Computed values

- tetragonal Sr<sub>2</sub>La<sub>4</sub>Bi<sub>3</sub>N<sub>2</sub> (I4/mmm, tetragonal): r²SCAN+rVV10 first-neighbor distance r(La–N) 2.52 Å, first-neighbor distance r(Sr–N) 2.58 Å, first-neighbor distance r(La–Bi) 3.39 Å, first-neighbor distance r(Sr–Bi) 3.45 Å
- Tl2PtNp3O12 (R-3m): r2SCAN first-neighbor distance r(Pt–O) 1.98 Å, first-neighbor distance r(Np–O) 1.99 Å, first-neighbor distance r(Tl–O) 3.11 Å
- orthorhombic LaAu<sub>2</sub>Zn<sub>4</sub> (Cmmm, orthorhombic): r2SCAN first-neighbor distance r(Au–Zn) 2.60 Å, first-neighbor distance r(La–Au) 3.34 Å
- monoclinic Sc<sub>3</sub>SbSe<sub>2</sub> (C2/c, monoclinic): r2SCAN first-neighbor distance r(Sc–Se) 2.73 Å, first-neighbor distance r(Sc–Sb) 2.84 Å
- monoclinic K<sub>2</sub>SnP<sub>2</sub>O<sub>7</sub> (P2<sub>1</sub>/c, monoclinic): r2SCAN first-neighbor distance r(P–O) 1.49 Å, first-neighbor distance r(Sn–O) 2.13 Å, first-neighbor distance r(K–O) 2.62 Å
- tetragonal HoNiB<sub>4</sub> (I4/mmm, tetragonal): r2SCAN distance between nearest boron atoms 1.67 Å, first-neighbor distance r(Ni–B) 2.06 Å, first-neighbor distance r(Ho–B) 2.75 Å
- Sr2Cu2CoAlO7 (Ima2): r²SCAN+U first-neighbor distance r(Al–O) 1.82 Å, first-neighbor distance r(Co–O) 1.84 Å, first-neighbor distance r(Cu–O) 1.95 Å, first-neighbor distance r(Sr–O) 2.42 Å
- Tl2BaPbCl6 (P21/c): r²SCAN+rVV10 first-neighbor distance r(Pb–Cl) 2.88 Å, first-neighbor distance r(Ba–Cl) 3.03 Å, first-neighbor distance r(Tl–Cl) 3.04 Å
- hexagonal AuPbSb (P6<sub>3</sub>mc, hexagonal): r²SCAN+rVV10 first-neighbor distance r(Au–Sb) 2.73 Å, first-neighbor distance r(Au–Pb) 3.05 Å
- monoclinic C<sub>8</sub>H<sub>18</sub>Cu<sub>2</sub>I<sub>2</sub>N<sub>2</sub> (P2<sub>1</sub>/c, monoclinic): r²SCAN+rVV10 first-neighbor distance r(H–C) 1.09 Å, first-neighbor distance r(N–C) 1.48 Å, first-neighbor distance r(N–Cu) 2.03 Å, first-neighbor distance r(Cu–I) 2.54 Å
- tetragonal SrAl<sub>2</sub>Te<sub>4</sub> (I4/m, tetragonal): r²SCAN+rVV10 first-neighbor distance r(Al–Te) 2.63 Å, first-neighbor distance r(Sr–Te) 3.35 Å
- rhombohedral TaHTeSe (R3m, rhombohedral): r²SCAN+rVV10 first-neighbor distance r(Ta–H) 2.03 Å, first-neighbor distance r(Ta–Se) 2.64 Å, first-neighbor distance r(H–Te) 2.77 Å
- KCaCeBr6 (P-31c): r²SCAN+U first-neighbor distance r(Ca–Br) 2.90 Å, first-neighbor distance r(Ce–Br) 2.93 Å, first-neighbor distance r(K–Br) 3.32 Å
- orthorhombic CaIrGe<sub>2</sub> (Cmcm, orthorhombic): r2SCAN first-neighbor distance r(Ir–Ge) 2.40 Å, first-neighbor distance r(Ca–Ge) 3.20 Å
- LaMgAu2Ga2 (No. 164): r2SCAN first-neighbor distance r(Au–Ga) 2.57 Å, first-neighbor distance r(Mg–Au) 2.93 Å, first-neighbor distance r(La–Ga) 3.32 Å
- YNi4Zn (F-43m): r2SCAN distance between nearest nickel atoms 2.39 Å, first-neighbor distance r(Ni–Zn) 2.84 Å, first-neighbor distance r(Y–Ni) 2.84 Å
- triclinic Tl<sub>3</sub>AuO<sub>6</sub> (P-1, triclinic): r2SCAN first-neighbor distance r(Au–O) 1.99 Å, first-neighbor distance r(Tl–O) 2.18 Å
- tetragonal Mg<sub>5</sub>Cu<sub>4</sub>Zn (P4/mmm, tetragonal): r2SCAN first-neighbor distance r(Mg–Cu) 2.70 Å, first-neighbor distance r(Mg–Zn) 2.81 Å
- triclinic C<sub>21</sub>H<sub>17</sub>ClFN<sub>3</sub>O<sub>2</sub> (P1, triclinic): r²SCAN+rVV10 first-neighbor distance r(C–H) 1.08 Å, first-neighbor distance r(C–O) 1.22 Å, first-neighbor distance r(C–N) 1.34 Å, distance between nearest nitrogen atoms 1.34 Å, first-neighbor distance r(C–F) 1.35 Å, distance between nearest carbon atoms 1.38 Å
- monoclinic Zr<sub>3</sub>ZnAl<sub>3</sub> (C2/m, monoclinic): r2SCAN first-neighbor distance r(Zn–Al) 2.52 Å, distance between nearest aluminum atoms 2.59 Å, first-neighbor distance r(Zr–Zn) 2.84 Å, first-neighbor distance r(Zr–Al) 2.85 Å
- hexagonal Sm<sub>3</sub>CoAlS<sub>7</sub> (P6<sub>3</sub>, hexagonal): r2SCAN first-neighbor distance r(Al–S) 2.23 Å, first-neighbor distance r(Co–S) 2.45 Å, first-neighbor distance r(Sm–S) 2.81 Å
- Cs2CdSiSe4 (Fddd): r²SCAN+rVV10 first-neighbor distance r(Si–Se) 2.29 Å, first-neighbor distance r(Cd–Se) 2.63 Å, first-neighbor distance r(Cs–Se) 3.65 Å
- SrZnBi2 (I4/mmm): r²SCAN+rVV10 first-neighbor distance r(Zn–Bi) 2.85 Å, distance between nearest bismuth atoms 3.21 Å, first-neighbor distance r(Sr–Bi) 3.45 Å
- IrPdZnSn (I-4m2): r2SCAN first-neighbor distance r(Ir–Sn) 2.75 Å, first-neighbor distance r(Ir–Zn) 2.75 Å, first-neighbor distance r(Pd–Zn) 2.75 Å